At the rev-vdW-DF2 level, a 2D sheet of FeS (No. 129) (3 ML) (remark: doubtful) shows a density of states within about 0.2 eV of the Fermi energy of 0.522 states/eV per atom.
According to GGA-PBE, the L10 FePt (110) surface (7.6 Å thick film) has a density of states within about 0.2 eV of the Fermi energy of 1.092 states/eV per atom and a largest on-site spin moment of 3.006 μB.
At the r²SCAN level, the 211 MAX phase AlCNb$_2$ (10-10) surface (13.5 Å thick film) shows a density of states within about 0.2 eV of the Fermi energy of 0.515 states/eV per atom.
At the r²SCAN level, a (100) surface slab of BCaGeP (thickness t ≈ 8 Å (ordered-cell indices), Pb substitution at the outermost Ge sites) (remark: doubtful) shows a density of states within about 0.2 eV of the Fermi energy of 0.469 states/eV per atom.